Calculated properties

NiZnSi in Pmmm / DFT-HSE06 / E_f -0.20 eV per atom
Al₃BP₄ in P-4m2 / DFT-PBEsol / E_f -0.36 eV per atom
NaAgTl₂S₂Se₂ in C2 / DFT-PBEsol / E_f -0.34 eV per atom
CaMnSn intermetallic in P4/nmm / PET-OMat-S (machine-learned potential) / E_f -0.28 eV per atom
La₂AsTe in P4/mmm / DFT (LDA) / E_f -1.60 eV per atom
K₂GaO₂F in P-3m1 / DFT-r2SCAN / E_f -2.15 eV per atom
Ta₂BeCo₃ intermetallic in R-3m / DFT-HSE06 / E_f 0.09 eV per atom
NbSi (niobium silicide) in Fm-3m / DFT-r2SCAN / E_f -0.24 eV per atom
Ge5SiN8 in F-43m / DFT (LDA) (remark: doubtful: it includes the strain energy of another functional's geometry) / E_f -0.47 eV per atom
Sc₂SnAs (scandium tin arsenide) in R-3m / DFT-PBEsol / E_f -1.01 eV per atom
Al₆P₃AsSb₂ in P3m1 / DFT-r2SCAN / E_f -0.48 eV per atom
SrLaNb₂O₆ (strontium lanthanum niobium oxide) in I-42m / DFT-r2SCAN / E_f -3.05 eV per atom
ordered In₀.₅Ga₀.₅Te in Cm / GAM (remark: doubtful: it relaxed to a cell whose proportions differ from the given one's by over 8%) / E_f -0.24 eV per atom
Sn₂Cd₂SSe₃ in R3m / DFT-HSE06 / E_f -0.50 eV per atom
Ga₂AsBi in I-42d / DFT-PBEsol / E_f -0.11 eV per atom
CaCdBr₂ (calcium cadmium bromide) in R-3m / DFT (LDA) / E_f -1.48 eV per atom